First-principles data

At the r2SCAN on HSE06 geometries level, C on N's site next to O on N's site in wurtzite AlN [P63mc] (charge +1, spin 1/2, about C1 symmetry, nucleus: O with 4 Al at 1.93 to 1.96 Å, part of the defect, 3.13 Å from the atom with the most spin) (remark: in a test radical the isotropic part was over 25% off the all-electron value) shows a Fermi contact hyperfine coupling a_iso of ¹⁷O of 1.87 MHz and an axial component of the ¹⁷O hyperfine tensor, (A∥ − A_iso)/2 of -0.08 MHz.
At the HSE06 on r2SCAN geometries level, Zr dissolved interstitially in a-SiCN:H with 39% H (charge: 0, configurational average over supercells) (remark: not checked against measurements; the glass is a bond-switching model; a lower path may be missing) shows a ΔE‡ for 10 Å migration from the lowest-energy site of 5.53 eV.